Computed values

* Ti-substituted Hf0.25Zr0.75O2 (monoclinic, P21/c) with a Ti cation fraction of 3.12%, zero stress, one Zr24Hf7TiO64 special quasirandom structure (SQS): r²SCAN+rVV10 mean Bader charge of Ti 2.35 e, mean Bader charge of Zr 2.68 e, mean Bader charge of Hf 2.72 e, mean Bader charge of O -1.34 e